Simulation summary

Crystal  Case  Method  Remark  Isotropic ¹⁷⁷Hf hyperfine coupling a [MHz]  Axial ¹⁷⁷Hf hyperfine coupling b (A∥ = a + 2b) [MHz]
baddeleyite-type hafnium oxide  (V(O)–V(O)) defect complex, charge +1, spin 1/2, on the O site with 4 Hf at a mean 2.20 Å and the O site with 3 Hf at a mean 2.08 Å, about C1 symmetry, nucleus: Hf with 6 O at 2.04 to 2.22 Å, 6.28 Å from the atom with the most spin  DFT-HSE06  hardly checked against measurements for such a metal; the orbital term is left out, and may be large; the isotropic part lacks core polarization  46.4  4.71